First-principles data

Within HSE12, XeC2O4F2 (C2/m) is found to have a theoretical smallest direct gap of 5.431 eV. YZnAl (P6$_3$/mmc) was studied in r2SCAN+SOC, where its formation energy equals -0.5 eV/atom.